Computed values

Within r²SCAN, an O atom (bonded to 1 In, 1 Ga and 2 Zn at 1.83 to 2.17 Å) in amorphous phase of InGaZnO4 (3 K/ps quench) (non-defective cell, melt-quench realization 2) (remark: such values missed their lab check; a learned potential made the glass) is found to have a ¹⁷O C_Q of 3.28 MHz and an electric-field-gradient (EFG) asymmetry η of 0.65.